First-principles data

When Ti on Hf's site next to interstitial H in HfZrO4 (space group Pc) (polar orthorhombic phase, Hf and Zr in alternate (001) planes, charge 0, spin 1/2, about C1 symmetry, nucleus: O with 1 Ti at 2.08 Å, 2 Zr at 2.13 to 2.24 Å and 1 Hf at 2.21 Å, 2.08 Å from the atom with the most spin) is calculated with HSE06, the smallest-magnitude principal value of the ¹⁷O hyperfine tensor is -1.88 MHz, the ¹⁷O A-tensor eigenvalue of intermediate magnitude is 4.97 MHz, the ¹⁷O HFC principal value Aii (greatest in magnitude) is 5.14 MHz and the core-polarization contribution to the ¹⁷O isotropic hyperfine coupling constant is 0.46 MHz.
We ran binary-encounter-Bethe (BEB) theory on G0W0 levels//ωB97X-D3(BJ) on gaseous Li(OH) (name: hydroxolithium) (remark: this method missed its lab check) and found that its maximum total electron-impact ionization cross section is 4.58 Å².
When a surface Ga atom (bonded to 4 O; 0.5 Å below the adsorbate-free surface's top heavy atom) beside reacted BCl3 (split into BCl2 (on Ga and O) and Cl (on Ga)) on bare (010) face of beta-Ga2O3 (coverage 0.73 per nm²) is calculated with HSE06 ΔSCF on r2SCAN+rVV10 geometries (remark: its lab check passed, but had no case like this; the surface is metastable, as it has a lower form; other products may be lower), the binding energy offset of the gallium 2p3/2 photoemission peak from the substrate's own peak is 0.92 eV.
We ran RPBE//rev-vdW-DF2 on the reaction Rh(acac)(cod)* → Rh(CH3C(O)CHC(CH2)O)(cod)* + H* on Rh(100) (acac: acetylacetonate, cod: 1,5-cyclooctadiene) (remark: this method puts whole depositions too far uphill; a bond is so stretched that an adsorbate may be little more than its pieces) and found that its ΔE of reaction with adsorbates at infinite separation is -0.33 eV.